Relaxed structures from a DFT study of the reaction Sn-O-H* + SiCl4 → Sn-O-SiCl3* + HCl (next cycle's ligand exchange; following O-H* + SnCl4 → O-SnCl3* + HCl and then O-SnCl3* + H2O → O-SnCl2(OH)* + HCl and then O-SnCl2(OH)* + H2O → O-SnCl(OH)2* + HCl and then O-SnCl(OH)2* + H2O → O-Sn(OH)3* + HCl; the grafted Sn is bonded to one O and one OH of the surface) on α-cristobalite SiO2(101) with 4.9 single silanols per nm²

They can include metastable forms, forms that only their symmetry keeps from distorting, and reference structures, such as a clean host or a free molecule. Many lattices were held, and may come from another functional. Learned potentials proposed many of the starting structures, and made any amorphous part.

A slab (4 Cl, 18 H, 67 O, 33 Si and 1 Sn atoms), relaxed in r2SCAN+rVV10 with the first 40 atoms held:
123
Lattice="12.8567 0 0 -2.0524 12.6918 0 0 0 27.5" pbc="T T F"
H 7.08 2.814 6
H 3.353 5.987 6
H -0.375 9.16 6
H 8.755 12.333 6
H 1.73 0.184 6.474
H 10.859 3.357 6.474
H 7.132 6.53 6.474
H 3.405 9.703 6.474
O 5.86 1.102 7.332
O 2.133 4.275 7.332
O 11.262 7.448 7.332
O 7.535 10.621 7.332
Si 6.589 2.542 7.355
Si 2.862 5.715 7.355
Si -0.866 8.888 7.355
Si 8.264 12.061 7.355
Si 2.254 0.294 7.843
O 9.266 0.518 7.774
Si 11.383 3.467 7.843
O 5.539 3.691 7.774
Si 7.656 6.64 7.843
O 1.812 6.864 7.774
Si 3.929 9.813 7.843
O 10.942 10.037 7.774
O 0 2.816 7.898
O 9.129 5.989 7.898
O 5.402 9.162 7.898
O 1.675 12.335 7.898
Si 5.232 0.017 8.345
O 2.383 1.84 8.29
Si 1.505 3.19 8.345
O 11.512 5.013 8.29
Si 10.634 6.363 8.345
O 7.785 8.186 8.29
Si 6.907 9.536 8.345
O 4.058 11.358 8.29
O 7.806 2.577 8.414
O 4.078 5.75 8.414
O 0.351 8.923 8.414
O 9.48 12.096 8.414
Si 1.645 8.064 8.849
Si 9.102 1.719 8.852
O 10.409 2.669 8.869
Si 5.38 4.897 8.857
O 6.685 5.848 8.864
O 2.955 9.014 8.869
Si 10.779 11.237 8.852
O -0.774 12.194 8.865
O 5.259 0.667 9.826
O 1.546 3.788 9.846
O 10.654 6.999 9.827
O 6.977 10.15 9.834
O 8.867 1.141 10.346
O 1.4 7.478 10.333
O 10.574 10.655 10.339
O 5.196 4.376 10.376
O 1.763 11.632 11.142
O 9.293 5.266 11.248
O 5.55 8.417 11.211
Si 4.572 0.368 11.252
O 0.05 2.152 11.269
Si 0.893 3.535 11.3
Si 10.021 6.717 11.282
Si 6.336 9.83 11.27
O -0.098 4.766 11.629
O 5.272 11.019 11.582
O 3.581 1.559 11.668
O 8.968 7.884 11.651
Si 9.395 1.299 11.869
Si 5.678 4.546 11.916
Si 1.92 7.659 11.852
Si 11.076 10.844 11.869
O 10.857 0.655 12.026
O 3.392 7.012 11.998
O -0.303 10.213 12.039
O 7.16 3.945 12.119
O 2.08 9.222 12.239
O 9.491 2.844 12.315
Si 1.237 10.602 12.291
O -1.657 12.407 12.255
O 5.756 0.322 12.377
Si 12.388 1.072 12.363
O 2.039 3.506 12.441
Si 8.715 4.263 12.39
O 5.748 6.09 12.41
O 11.197 6.754 12.389
Si 4.899 7.463 12.351
O 7.453 9.857 12.43
Si 5.043 12.18 12.658
O 8.352 0.472 12.824
Si 3.388 2.696 12.822
O 4.657 3.702 12.832
Si -0.354 5.884 12.772
Si 8.805 9.022 12.806
O 10.038 10.06 12.814
O 0.916 6.887 12.856
O 4.99 8.363 13.712
O 1.499 11.346 13.694
O 12.544 1.777 13.817
O 8.91 4.954 13.851
O 4.693 11.382 14.105
H 9.816 4.997 14.19
O -0.714 5.17 14.188
H 5.055 10.473 14.158
O 3.197 2.049 14.288
H 8.478 7.417 14.325
O 8.679 8.357 14.268
H -0.317 4.308 14.368
H 4.353 8.278 14.436
H -0.033 1.203 14.546
H 3.987 1.732 14.758
Sn 2.7 11.377 15.208
Cl -0.586 9.002 15.498
H 6.113 0.732 15.645
O 5.167 0.542 15.667
O 3.408 9.653 15.749
Cl -1.735 11.905 15.731
H 0.413 12.408 15.894
O 0.906 11.7 16.364
H 2.848 9.318 16.483
Si -0.301 10.53 16.837
Cl 1.314 9.504 17.935
Cl -1.451 10.654 18.524

A slab (4 Cl, 18 H, 67 O, 33 Si and 1 Sn atoms), relaxed in r2SCAN+rVV10 with the first 40 atoms held:
123
Lattice="12.8567 0 0 -2.0524 12.6918 0 0 0 27.5" pbc="T T F"
H 7.08 2.814 6
H 3.353 5.987 6
H -0.375 9.16 6
H 8.755 12.333 6
H 1.73 0.184 6.474
H 10.859 3.357 6.474
H 7.132 6.53 6.474
H 3.405 9.703 6.474
O 5.86 1.102 7.332
O 2.133 4.275 7.332
O 11.262 7.448 7.332
O 7.535 10.621 7.332
Si 6.589 2.542 7.355
Si 2.862 5.715 7.355
Si -0.866 8.888 7.355
Si 8.264 12.061 7.355
Si 2.254 0.294 7.843
O 9.266 0.518 7.774
Si 11.383 3.467 7.843
O 5.539 3.691 7.774
Si 7.656 6.64 7.843
O 1.812 6.864 7.774
Si 3.929 9.813 7.843
O 10.942 10.037 7.774
O 0 2.816 7.898
O 9.129 5.989 7.898
O 5.402 9.162 7.898
O 1.675 12.335 7.898
Si 5.232 0.017 8.345
O 2.383 1.84 8.29
Si 1.505 3.19 8.345
O 11.512 5.013 8.29
Si 10.634 6.363 8.345
O 7.785 8.186 8.29
Si 6.907 9.536 8.345
O 4.058 11.358 8.29
O 7.806 2.577 8.414
O 4.078 5.75 8.414
O 0.351 8.923 8.414
O 9.48 12.096 8.414
Si 9.105 1.72 8.848
Si 1.648 8.064 8.85
Si 10.78 11.239 8.85
O 10.409 2.672 8.868
Si 5.378 4.893 8.852
O 6.681 5.849 8.866
O 2.954 9.018 8.869
O -0.772 12.192 8.866
O 5.259 0.672 9.823
O 1.546 3.813 9.832
O 10.651 7.002 9.828
O 6.935 10.152 9.839
O 8.898 1.129 10.341
O 5.192 4.309 10.345
O 1.43 7.478 10.339
O 10.573 10.67 10.344
O 0.122 2.126 11.25
O 1.827 11.616 11.167
Si 4.595 0.375 11.261
Si 0.914 3.54 11.289
O 9.291 5.291 11.267
Si 10.035 6.73 11.293
O 5.54 8.438 11.27
Si 6.328 9.847 11.299
O -0.112 4.739 11.634
O 3.574 1.539 11.684
O 8.997 7.908 11.674
O 5.281 11.035 11.673
Si 9.455 1.313 11.85
Si 5.715 4.48 11.869
Si 1.964 7.634 11.858
Si -1.739 10.843 11.859
O 10.916 0.663 12.018
O 7.193 3.856 12.046
O 3.435 6.995 12.014
O -0.265 10.196 11.99
O 9.572 2.863 12.265
O 5.825 6.034 12.293
O 2.113 9.197 12.265
Si 1.27 10.579 12.291
O -1.602 12.396 12.286
O 5.788 0.379 12.374
Si 12.447 1.07 12.362
O 2.08 3.552 12.406
Si 8.725 4.241 12.371
O 11.225 6.758 12.387
Si 4.959 7.392 12.376
O 7.488 9.891 12.419
Si 5.075 12.252 12.695
O 8.411 0.515 12.821
Si 3.396 2.704 12.816
O 4.699 3.668 12.822
Si -0.336 5.871 12.771
O 0.95 6.855 12.845
Si 8.833 9.059 12.811
O 10.097 10.063 12.831
O 1.475 11.308 13.712
O -0.284 1.777 13.817
O 5.166 8.023 13.85
O 8.841 4.877 13.858
H 9.731 5.022 14.207
O -0.688 5.175 14.197
O 4.716 11.61 14.205
O 3.109 2.105 14.279
O 8.719 8.45 14.302
H -0.316 4.301 14.369
H 8.076 7.749 14.449
H 4.484 8.504 14.35
H 0.309 1.38 14.472
H 5.269 10.872 14.504
H 3.776 1.617 14.79
Cl -0.638 8.883 15.311
Sn 2.623 11.274 15.263
O 3.685 9.637 15.56
H 5.816 0.747 15.685
O 4.905 0.45 15.796
H 3.279 9.086 16.249
Cl 0.995 0.569 16.608
O 1.173 10.909 16.609
H -0.089 12.398 16.573
Si 0.336 9.579 16.941
Cl 1.621 8.108 17.584
Cl -0.979 9.947 18.424

A slab (4 Cl, 18 H, 67 O, 33 Si and 1 Sn atoms), relaxed in r2SCAN+rVV10 with the first 40 atoms held:
123
Lattice="12.8567 0 0 -2.0524 12.6918 0 0 0 27.5" pbc="T T F"
H 7.08 2.814 6
H 3.353 5.987 6
H -0.375 9.16 6
H 8.755 12.333 6
H 1.73 0.184 6.474
H 10.859 3.357 6.474
H 7.132 6.53 6.474
H 3.405 9.703 6.474
O 5.86 1.102 7.332
O 2.133 4.275 7.332
O 11.262 7.448 7.332
O 7.535 10.621 7.332
Si 6.589 2.542 7.355
Si 2.862 5.715 7.355
Si -0.866 8.888 7.355
Si 8.264 12.061 7.355
Si 2.254 0.294 7.843
O 9.266 0.518 7.774
Si 11.383 3.467 7.843
O 5.539 3.691 7.774
Si 7.656 6.64 7.843
O 1.812 6.864 7.774
Si 3.929 9.813 7.843
O 10.942 10.037 7.774
O 0 2.816 7.898
O 9.129 5.989 7.898
O 5.402 9.162 7.898
O 1.675 12.335 7.898
Si 5.232 0.017 8.345
O 2.383 1.84 8.29
Si 1.505 3.19 8.345
O 11.512 5.013 8.29
Si 10.634 6.363 8.345
O 7.785 8.186 8.29
Si 6.907 9.536 8.345
O 4.058 11.358 8.29
O 7.806 2.577 8.414
O 4.078 5.75 8.414
O 0.351 8.923 8.414
O 9.48 12.096 8.414
Si 1.65 8.066 8.845
Si 9.108 1.72 8.851
O 10.409 2.676 8.866
Si 5.376 4.892 8.855
O 6.68 5.847 8.866
O 2.954 9.021 8.868
Si 10.78 11.238 8.851
O -0.772 12.192 8.866
O 5.239 0.657 9.829
O 1.55 3.839 9.818
O 10.648 6.994 9.832
O 6.927 10.153 9.839
O 1.437 7.472 10.327
O 10.576 10.662 10.343
O 8.939 1.135 10.351
O 5.174 4.318 10.351
O 0.144 2.118 11.203
Si 4.6 0.401 11.287
Si 0.892 3.554 11.257
O 9.206 5.332 11.261
Si 10 6.744 11.288
O 5.502 8.48 11.293
Si 6.309 9.88 11.301
O 1.821 11.649 11.276
O -0.165 4.726 11.598
O 3.582 1.586 11.678
O 8.997 7.954 11.653
O 5.286 11.091 11.661
Si 1.953 7.641 11.848
Si 9.464 1.357 11.869
Si 5.68 4.505 11.88
Si -1.737 10.845 11.858
O 3.419 6.996 12.032
O -0.271 10.191 12.011
O 10.931 0.738 12.111
O 7.146 3.856 12.071
O 9.553 2.918 12.254
O 5.815 6.063 12.285
O 2.106 9.199 12.258
O -1.594 12.406 12.253
O 5.81 0.443 12.376
Si 12.486 1.094 12.357
O 2.043 3.589 12.39
Si 8.674 4.273 12.372
O 11.173 6.723 12.403
Si 4.939 7.416 12.391
O 7.475 9.919 12.418
Si 1.259 10.576 12.364
Si -0.362 5.857 12.741
Si 5.085 12.292 12.707
O 8.42 0.559 12.83
Si 3.358 2.741 12.806
O 4.646 3.723 12.847
O 0.906 6.858 12.796
Si 8.82 9.089 12.805
O 10.087 10.089 12.84
O -0.149 1.799 13.81
O 1.411 11.205 13.831
O 8.779 4.908 13.86
O 5.152 8.023 13.873
H 0.747 1.741 14.177
H 9.658 5.111 14.203
O -0.626 5.15 14.184
O 4.727 11.663 14.203
O 3.004 2.12 14.252
H -0.384 4.218 14.263
O 8.698 8.458 14.287
H 7.969 7.85 14.448
H 4.485 8.539 14.365
H 5.235 10.902 14.518
H 3.674 1.602 14.751
H 5.773 0.872 15.24
Cl 2.661 5.903 15.375
Sn 2.583 11.352 15.38
O 3.702 9.704 15.532
O 4.907 0.602 15.565
Cl 0.202 8.142 15.705
H 3.477 9.242 16.353
Si 1.357 6.763 16.644
H 0.972 10.35 16.982
O 1.473 11.175 16.98
Cl 0.204 5.379 17.54
Cl 2.426 7.756 18.073

A slab (4 Cl, 18 H, 67 O, 33 Si and 1 Sn atoms), relaxed in r2SCAN+rVV10 with the first 40 atoms held:
123
Lattice="12.8567 0 0 -2.0524 12.6918 0 0 0 27.5" pbc="T T F"
H 7.08 2.814 6
H 3.353 5.987 6
H -0.375 9.16 6
H 8.755 12.333 6
H 1.73 0.184 6.474
H 10.859 3.357 6.474
H 7.132 6.53 6.474
H 3.405 9.703 6.474
O 5.86 1.102 7.332
O 2.133 4.275 7.332
O 11.262 7.448 7.332
O 7.535 10.621 7.332
Si 6.589 2.542 7.355
Si 2.862 5.715 7.355
Si -0.866 8.888 7.355
Si 8.264 12.061 7.355
Si 2.254 0.294 7.843
O 9.266 0.518 7.774
Si 11.383 3.467 7.843
O 5.539 3.691 7.774
Si 7.656 6.64 7.843
O 1.812 6.864 7.774
Si 3.929 9.813 7.843
O 10.942 10.037 7.774
O 0 2.816 7.898
O 9.129 5.989 7.898
O 5.402 9.162 7.898
O 1.675 12.335 7.898
Si 5.232 0.017 8.345
O 2.383 1.84 8.29
Si 1.505 3.19 8.345
O 11.512 5.013 8.29
Si 10.634 6.363 8.345
O 7.785 8.186 8.29
Si 6.907 9.536 8.345
O 4.058 11.358 8.29
O 7.806 2.577 8.414
O 4.078 5.75 8.414
O 0.351 8.923 8.414
O 9.48 12.096 8.414
Si 9.11 1.721 8.849
O 10.408 2.678 8.866
Si 5.377 4.892 8.853
O 6.68 5.848 8.865
Si 1.65 8.064 8.851
O 2.953 9.021 8.867
Si 10.781 11.238 8.852
O -0.773 12.194 8.866
O 5.236 0.662 9.826
O 1.537 3.842 9.818
O 10.641 7.007 9.825
O 6.922 10.163 9.833
O 8.951 1.131 10.349
O 5.181 4.304 10.344
O 1.446 7.475 10.34
O 10.586 10.658 10.345
O 0.097 2.18 11.239
Si 4.57 0.432 11.275
Si 0.873 3.602 11.264
O 9.193 5.388 11.289
Si 9.993 6.796 11.287
O 5.471 8.527 11.304
Si 6.289 9.919 11.292
O 1.779 11.688 11.281
O 3.564 1.633 11.644
O -0.151 4.804 11.594
O 8.996 8.02 11.628
O 5.278 11.15 11.629
Si 9.463 1.387 11.866
Si 5.686 4.515 11.87
Si 1.953 7.671 11.866
Si -1.746 10.871 11.864
O 7.152 3.872 12.08
O 3.418 7.029 12.073
O -0.284 10.219 12.061
O 10.916 0.754 12.155
O 9.565 2.953 12.209
O 5.822 6.082 12.233
O 2.104 9.237 12.237
O -1.599 12.441 12.216
O 5.774 0.475 12.373
Si 12.476 1.12 12.375
O 2.031 3.629 12.391
Si 8.679 4.3 12.378
O 11.175 6.801 12.39
Si 4.951 7.431 12.395
O 7.448 9.967 12.414
Si 1.252 10.606 12.379
Si -0.374 5.923 12.749
Si 5.065 12.347 12.676
O 8.392 0.619 12.825
Si 3.348 2.776 12.787
O 4.644 3.746 12.84
O 0.907 6.91 12.838
Si 8.797 9.136 12.794
O 10.058 10.143 12.848
O -0.137 1.774 13.847
O 1.448 11.23 13.845
O 8.799 4.885 13.883
O 5.22 7.991 13.886
H 0.778 1.748 14.171
O 2.994 2.128 14.224
H 9.678 5.121 14.205
O -0.709 5.203 14.168
O 4.725 11.683 14.172
H -0.362 4.315 14.312
O 8.644 8.48 14.262
H 7.821 8.01 14.439
H 4.581 8.554 14.375
H 5.32 10.981 14.479
H 3.67 1.596 14.701
Sn 2.712 11.347 15.325
H 5.749 0.981 15.361
O 3.733 9.639 15.424
O 4.869 0.628 15.533
Cl 7.807 11.633 15.499
H 3.46 9.181 16.23
O 1.769 10.951 16.998
Cl 6.721 8.989 17.168
Si 7.078 10.972 17.263
H 1.431 11.75 17.416
Cl 5.322 11.936 17.639
Cl 8.376 11.38 18.747

A slab (4 Cl, 18 H, 67 O, 33 Si and 1 Sn atoms), relaxed in r2SCAN+rVV10 with the first 40 atoms held:
123
Lattice="12.8567 0 0 -2.0524 12.6918 0 0 0 27.5" pbc="T T F"
H 7.08 2.814 6
H 3.353 5.987 6
H -0.375 9.16 6
H 8.755 12.333 6
H 1.73 0.184 6.474
H 10.859 3.357 6.474
H 7.132 6.53 6.474
H 3.405 9.703 6.474
O 5.86 1.102 7.332
O 2.133 4.275 7.332
O 11.262 7.448 7.332
O 7.535 10.621 7.332
Si 6.589 2.542 7.355
Si 2.862 5.715 7.355
Si -0.866 8.888 7.355
Si 8.264 12.061 7.355
Si 2.254 0.294 7.843
O 9.266 0.518 7.774
Si 11.383 3.467 7.843
O 5.539 3.691 7.774
Si 7.656 6.64 7.843
O 1.812 6.864 7.774
Si 3.929 9.813 7.843
O 10.942 10.037 7.774
O 0 2.816 7.898
O 9.129 5.989 7.898
O 5.402 9.162 7.898
O 1.675 12.335 7.898
Si 5.232 0.017 8.345
O 2.383 1.84 8.29
Si 1.505 3.19 8.345
O 11.512 5.013 8.29
Si 10.634 6.363 8.345
O 7.785 8.186 8.29
Si 6.907 9.536 8.345
O 4.058 11.358 8.29
O 7.806 2.577 8.414
O 4.078 5.75 8.414
O 0.351 8.923 8.414
O 9.48 12.096 8.414
Si 9.109 1.721 8.848
O 10.408 2.678 8.866
Si 5.377 4.892 8.855
O 6.68 5.847 8.865
Si 1.649 8.064 8.851
O 2.954 9.02 8.867
Si 10.781 11.238 8.851
O -0.773 12.194 8.866
O 5.238 0.659 9.829
O 1.541 3.851 9.812
O 10.636 7.005 9.827
O 6.923 10.161 9.834
O 8.948 1.131 10.347
O 5.182 4.308 10.349
O 1.439 7.472 10.337
O 10.589 10.657 10.344
O 0.126 2.162 11.22
Si 4.584 0.42 11.283
Si 0.881 3.595 11.255
O 9.206 5.365 11.287
Si 9.996 6.78 11.291
O 5.491 8.5 11.296
Si 6.295 9.9 11.292
O 1.802 11.671 11.287
O -0.158 4.782 11.592
O 5.269 11.116 11.637
O 3.572 1.612 11.662
O 8.991 7.992 11.651
Si 9.473 1.369 11.861
Si 5.687 4.507 11.878
Si 1.953 7.654 11.861
Si -1.737 10.861 11.862
O 3.421 7.011 12.049
O -0.274 10.209 12.049
O 10.934 0.75 12.126
O 7.154 3.863 12.082
O 9.559 2.931 12.231
O 2.108 9.218 12.244
O -1.587 12.43 12.223
O 5.82 6.069 12.26
O 5.795 0.462 12.377
Si 12.491 1.114 12.362
O 2.044 3.635 12.374
Si 8.683 4.286 12.38
O 11.181 6.785 12.391
Si 4.947 7.421 12.392
O 7.456 9.958 12.412
Si 1.261 10.59 12.381
Si -0.372 5.902 12.748
Si 5.079 12.32 12.679
O 8.417 0.577 12.817
Si 3.346 2.769 12.79
O 4.652 3.726 12.847
O 0.913 6.885 12.833
Si 8.802 9.127 12.802
O 10.07 10.125 12.842
O -0.128 1.789 13.825
O 1.448 11.21 13.849
O 8.801 4.881 13.882
O 5.189 8.006 13.878
H 0.786 1.765 14.154
O 2.961 2.139 14.226
H 9.683 5.109 14.205
O -0.706 5.178 14.166
O 4.739 11.676 14.184
H -0.376 4.281 14.295
O 8.646 8.501 14.283
H 4.54 8.557 14.364
H 7.843 7.998 14.457
H 5.3 10.954 14.504
H 3.625 1.593 14.708
H 5.687 1.031 15.157
Sn 2.709 11.377 15.327
O 4.855 0.662 15.481
O 3.728 9.665 15.457
Cl 7.851 2.142 15.757
H 3.42 9.195 16.242
O 1.761 11.028 17.007
H 1.472 11.843 17.432
Cl 5.344 12.037 17.489
Si 7.634 1.365 17.614
Cl 6.022 2.17 18.514
Cl 9.297 1.747 18.686

A slab (4 Cl, 18 H, 67 O, 33 Si and 1 Sn atoms), relaxed in r2SCAN+rVV10 with the first 40 atoms held:
123
Lattice="12.8567 0 0 -2.0524 12.6918 0 0 0 27.5" pbc="T T F"
H 7.08 2.814 6
H 3.353 5.987 6
H -0.375 9.16 6
H 8.755 12.333 6
H 1.73 0.184 6.474
H 10.859 3.357 6.474
H 7.132 6.53 6.474
H 3.405 9.703 6.474
O 5.86 1.102 7.332
O 2.133 4.275 7.332
O 11.262 7.448 7.332
O 7.535 10.621 7.332
Si 6.589 2.542 7.355
Si 2.862 5.715 7.355
Si -0.866 8.888 7.355
Si 8.264 12.061 7.355
Si 2.254 0.294 7.843
O 9.266 0.518 7.774
Si 11.383 3.467 7.843
O 5.539 3.691 7.774
Si 7.656 6.64 7.843
O 1.812 6.864 7.774
Si 3.929 9.813 7.843
O 10.942 10.037 7.774
O 0 2.816 7.898
O 9.129 5.989 7.898
O 5.402 9.162 7.898
O 1.675 12.335 7.898
Si 5.232 0.017 8.345
O 2.383 1.84 8.29
Si 1.505 3.19 8.345
O 11.512 5.013 8.29
Si 10.634 6.363 8.345
O 7.785 8.186 8.29
Si 6.907 9.536 8.345
O 4.058 11.358 8.29
O 7.806 2.577 8.414
O 4.078 5.75 8.414
O 0.351 8.923 8.414
O 9.48 12.096 8.414
Si 9.109 1.72 8.85
Si 1.649 8.065 8.849
O 10.408 2.677 8.867
Si 5.378 4.892 8.853
O 6.68 5.849 8.866
O 2.954 9.02 8.868
Si 10.78 11.238 8.851
O -0.773 12.193 8.866
O 5.243 0.659 9.83
O 1.54 3.838 9.82
O 10.64 7.006 9.827
O 6.926 10.163 9.834
O 8.944 1.126 10.347
O 5.191 4.304 10.345
O 1.431 7.477 10.336
O 10.579 10.654 10.341
O 0.109 2.151 11.224
Si 4.583 0.404 11.278
Si 0.879 3.576 11.264
O 9.212 5.357 11.278
Si 9.999 6.773 11.289
O 5.501 8.493 11.286
Si 6.303 9.894 11.294
O 1.801 11.654 11.254
O -0.151 4.771 11.605
O 8.991 7.982 11.649
O 5.276 11.106 11.65
O 3.564 1.588 11.664
Si 9.464 1.362 11.864
Si 5.691 4.502 11.875
Si 1.954 7.656 11.856
Si -1.742 10.853 11.857
O 3.423 7.015 12.027
O -0.277 10.2 12.03
O 10.921 0.732 12.131
O 7.16 3.867 12.094
O 9.564 2.925 12.224
O -1.593 12.42 12.223
O 5.815 6.064 12.259
O 2.106 9.216 12.253
O 5.783 0.437 12.383
Si 12.478 1.1 12.365
O 2.037 3.597 12.391
Si 8.693 4.281 12.378
O 11.185 6.778 12.388
Si 4.948 7.42 12.382
O 7.462 9.946 12.416
Si 1.255 10.589 12.36
Si 5.073 12.308 12.693
O 8.4 0.584 12.824
Si 3.354 2.746 12.793
O 4.652 3.71 12.827
Si -0.368 5.899 12.751
O 0.92 6.88 12.831
Si 8.807 9.113 12.804
O 10.074 10.113 12.842
O -0.143 1.767 13.832
O 1.435 11.239 13.816
O 8.831 4.884 13.876
O 5.185 8.014 13.866
H 0.767 1.734 14.168
O 3.01 2.123 14.243
H 9.72 5.086 14.199
O -0.702 5.196 14.178
O 4.744 11.659 14.2
H -0.334 4.32 14.345
O 8.663 8.481 14.283
H 4.525 8.55 14.355
H 7.89 7.933 14.455
H 5.279 10.899 14.478
H 3.682 1.588 14.722
Cl 2.913 5.697 15.105
H 5.756 0.942 15.338
Sn 2.667 11.328 15.322
O 3.707 9.635 15.439
O 4.881 0.6 15.555
Cl 6.142 5.013 15.609
H 3.4 9.132 16.206
Si 4.356 5.364 16.477
O 1.682 10.923 16.965
H 1.302 11.707 17.375
Cl 3.844 3.776 17.618
Cl 4.508 7.013 17.658

A slab (18 H, 67 O, 32 Si and 1 Sn atoms), relaxed in r2SCAN+rVV10 with the first 40 atoms held:
118
Lattice="12.8567 0 0 -2.0524 12.6918 0 0 0 27.5" pbc="T T F"
H 7.08 2.814 6
H 3.353 5.987 6
H -0.375 9.16 6
H 8.755 12.333 6
H 1.73 0.184 6.474
H 10.859 3.357 6.474
H 7.132 6.53 6.474
H 3.405 9.703 6.474
O 5.86 1.102 7.332
O 2.133 4.275 7.332
O 11.262 7.448 7.332
O 7.535 10.621 7.332
Si 6.589 2.542 7.355
Si 2.862 5.715 7.355
Si -0.866 8.888 7.355
Si 8.264 12.061 7.355
Si 2.254 0.294 7.843
O 9.266 0.518 7.774
Si 11.383 3.467 7.843
O 5.539 3.691 7.774
Si 7.656 6.64 7.843
O 1.812 6.864 7.774
Si 3.929 9.813 7.843
O 10.942 10.037 7.774
O 0 2.816 7.898
O 9.129 5.989 7.898
O 5.402 9.162 7.898
O 1.675 12.335 7.898
Si 5.232 0.017 8.345
O 2.383 1.84 8.29
Si 1.505 3.19 8.345
O 11.512 5.013 8.29
Si 10.634 6.363 8.345
O 7.785 8.186 8.29
Si 6.907 9.536 8.345
O 4.058 11.358 8.29
O 7.806 2.577 8.414
O 4.078 5.75 8.414
O 0.351 8.923 8.414
O 9.48 12.096 8.414
Si 9.109 1.72 8.85
Si 10.78 11.238 8.85
O 10.408 2.677 8.867
Si 5.377 4.892 8.854
O 6.68 5.848 8.866
Si 1.649 8.064 8.851
O 2.953 9.02 8.868
O -0.773 12.193 8.866
O 5.248 0.661 9.829
O 1.54 3.84 9.819
O 10.64 7.006 9.826
O 6.926 10.16 9.835
O 8.944 1.13 10.349
O 5.182 4.309 10.347
O 1.436 7.476 10.339
O 10.577 10.654 10.339
O 0.109 2.16 11.227
O 1.796 11.662 11.249
Si 4.584 0.409 11.275
Si 0.881 3.584 11.264
O 9.215 5.358 11.279
Si 10 6.775 11.288
O 5.496 8.493 11.29
Si 6.301 9.893 11.294
O -0.146 4.781 11.605
O 8.991 7.984 11.646
O 5.277 11.107 11.646
O 3.574 1.601 11.657
Si 9.462 1.366 11.867
Si 5.689 4.506 11.875
Si 1.952 7.658 11.862
Si -1.743 10.857 11.854
O 3.419 7.014 12.047
O -0.279 10.203 12.026
O 10.921 0.739 12.133
O 7.157 3.867 12.077
O 9.559 2.928 12.234
O 2.107 9.222 12.247
O -1.594 12.425 12.217
O 5.817 6.067 12.263
O 5.782 0.435 12.384
Si 12.478 1.105 12.364
O 2.041 3.605 12.388
Si 8.686 4.285 12.378
O 11.185 6.785 12.387
Si 4.946 7.421 12.389
O 7.459 9.944 12.417
Si 1.253 10.594 12.352
Si 5.074 12.307 12.691
O 8.4 0.583 12.824
Si 3.356 2.753 12.791
O 4.654 3.721 12.84
Si -0.368 5.906 12.754
O 0.916 6.891 12.839
Si 8.808 9.115 12.802
O 10.072 10.12 12.84
O -0.139 1.767 13.834
O 1.433 11.246 13.808
O 8.805 4.895 13.874
O 5.182 8.016 13.872
H 0.773 1.736 14.163
O 3.001 2.116 14.232
H 9.689 5.099 14.206
O -0.71 5.195 14.176
O 4.742 11.654 14.196
H -0.361 4.309 14.327
O 8.672 8.482 14.281
H 7.912 7.914 14.446
H 4.519 8.543 14.363
H 5.282 10.9 14.477
H 3.677 1.591 14.715
H 5.758 0.946 15.299
Sn 2.662 11.342 15.314
O 4.889 0.61 15.547
O 3.695 9.646 15.462
H 3.346 9.162 16.223
O 1.661 10.935 16.949
H 1.239 11.708 17.337
